## Ba10(PO4)6S in P-3, (0001) surface, ending in Ba over 3 O, from the bulk band edges
hybrid DFT (HSE06) results
ionisation energy: 4.28 eV

## ordered In₁.₅Ga₀.₅O₃ in Ia-3, No. 206, (332) surface, terminated by O (out of In₂O₂), with half a layer of In₂O₂, In₄O₆ (out of In₄O₈) and O beneath, from the bulk band edges
hybrid DFT (HSE06) results
ionisation energy: 7.41 eV

## TiO₅S in Pnma, No. 62, (101) surface, O-terminated, with 2 O and S beneath, from the bulk band edges
hybrid DFT (HSE06) results
ionisation energy: 9.86 eV

## PdZnSrF₆ in P312, No. 149, (10-11) surface, F-terminated, with F and Pd beneath, from the bulk band edges
hybrid DFT (HSE06) results
ionisation energy: 7.84 eV

## GaSr₃N₃ in P6₃/m, No. 176, (10-11) surface, Sr-terminated, with N beneath, from the bulk band edges
hybrid DFT (HSE06) results
ionisation energy: 2.69 eV

## ZnCu₂O₄ in Fd-3m, No. 227, (311) surface, terminated by 3 O, with O beneath, from the bulk band edges
DFT (r2SCAN) results
ionisation energy: 6.86 eV

## HfCa₆O₈ in Fm-3m, No. 225, (210) surface, O-terminated, with 2 Ca (out of Ca₂HfO₂) and O beneath, from the bulk band edges
DFT (r2SCAN) results
ionisation energy: 4.78 eV

## NaRbO in P4/nmm, No. 129, (100) surface, NaRbO-terminated, with NaRbO beneath, from the bulk band edges
DFT (r2SCAN) results
ionisation energy: 2.72 eV

## Rb2CdCl4 in I4/mmm, (101) surface, ending in half a plane of Cl over Rb, from the bulk band edges
r²SCAN+rVV10 results
ionisation energy: 6.58 eV

## ordered Mg₀.₅Cd₀.₅SiP₂ in I-4, No. 82, (001) surface, terminated by half a layer of P, with CdSi beneath, from the bulk band edges
hybrid DFT (HSE06) results
ionisation energy: 6.25 eV

## MgSe2 in Pnnm, (010) surface, ending in Se over Mg, from the bulk band edges
DFT (r2SCAN) results
ionisation energy: 5.53 eV

## Ni₃Mo₂O₁₁Te in C2/m, No. 12, (11-1) surface, O-terminated, with O and O beneath, from the bulk band edges
hybrid DFT (HSE06) results
ionisation energy: 8.02 eV